Simulation summary

With RPBE ΔSCF on r²SCAN+rVV10 geometries, we obtain for a C atom (bonded to 2 H, N and C; one of 2 alike) of intact adsorbed HNEt2 on Ir(111), with a quarter layer of O in fcc hollows (2×2) (coverage 0.98 per nm²) (remark: not checked against measurements) a core-level C 1s binding-energy shift (relative to C bonded to 2 H, N and C in gaseous HNEt2, after adding the adsorbate-free surface's work function) of -0.60 eV. Calculations on a C atom (in C6H16HfN2; bonded to 3 H and N; one of 2 alike) of the adsorbed product of the step O-H* + O-Hf(NEtMe)3* → (O)2Hf(NEtMe)2* + HNEtMe (earlier: Hf(NEtMe)4 binds at O-H and loses NEtMe as HNEtMe) on hydroxylated monoclinic HfO2(001) surface (7.6 bridging OH/nm²) (coverage 0.95 × 10¹⁴ cm⁻²) with HSE06 ΔSCF on r²SCAN+rVV10 geometries (remark: not checked against measurements; the product may have lower forms) yield a core-level C 1s binding-energy shift (relative to C bonded to 3 H and N in gaseous Hf(NEtMe)4, a mean over 4 such atoms) of -0.31 eV. Calculations on a C atom (in C2H8NSi; bonded to 2 H, N and C) of the adsorbed product of the step O-SiH2(NEt2)* → O-SiH2(NHEt)* + CH2=CH2 (earlier: SiH2(NEt2)2 binds at O-H and loses NEt2 as HNEt2) on OH-terminated amorphous SiO2 (4.1 OH nm⁻²) (coverage 0.69 × 10¹⁴ cm⁻²) with HSE06 ΔSCF on r²SCAN+rVV10 geometries (remark: not checked against measurements; one small patch, and a learned potential made the glass; the surface is metastable, as it has a lower form; the product may have lower forms) yield a core-level C 1s binding-energy shift (relative to C bonded to 2 H, N and C in gaseous SiH2(NEt2)2) of 0.37 eV. Calculations on a C atom (in C5H7CuO2; bonded to H and 2 C, and to 2 W of the surface) of the adsorbed product of the step Cu(acac)2 → Cu(acac)* + acac* on bare W(110) (coverage 0.88 per nm²) with RPBE ΔSCF on r²SCAN+rVV10 geometries (remark: not checked against measurements; the product may have lower forms) yield a core-level C 1s binding-energy shift (relative to C bonded to 4 H in gaseous CH4, after adding the adsorbate-free surface's work function) of -1.69 eV. With PBEsol ΔSCF on r²SCAN+rVV10 geometries, we obtain for a C atom (bonded to 3 H and C) of intact adsorbed HNEtMe on Ru(0001), with a quarter layer of O in hcp hollows (2×2) (coverage 0.99 per nm²) (remark: not checked against measurements; the hole is probably overscreened in this small cell) a core-level C 1s binding-energy shift (relative to C bonded to 3 H and C in gaseous HNEtMe, after adding the adsorbate-free surface's work function) of -0.10 eV. With r²SCAN ΔSCF on r²SCAN+rVV10 geometries, we obtain for a C atom (bonded to 2 O and C, and to Si of the surface) of intact adsorbed acetic acid on pristine (10-10) facet of β-phase Si3N4 (coverage 0.76 × 10¹⁴ cm⁻²) (remark: not checked against measurements; at best metastable, as a reacted form is lower; a bond of the surface opens) a core-level C 1s binding-energy shift (relative to C bonded to 2 O and C in gaseous AcOH) of -2.77 eV, an initial-state part of the C 1s shift (relative to C bonded to 2 O and C in gaseous AcOH) of -0.44 eV and a final-state (screening) part of the C 1s shift (relative to C bonded to 2 O and C in gaseous AcOH) of -2.33 eV. Calculations on oxygen incorporated on the carbon sublattice paired with interstitial hydrogen in 4H-SiC (4H polytype, charge -1, on the C site with 4 Si at 1.89 Å, atom: C with 4 Si at 1.84 to 1.89 Å, 2.3 Å from the defect) with PBEsol ΔSCF on r²SCAN geometries (remark: such values missed their lab check) yield a core-level C 1s binding-energy shift (relative to the same site in the perfect crystal) of -0.63 eV and a core-level C 1s binding-energy shift (relative to the mean over C's sites in the perfect crystal) of -0.66 eV.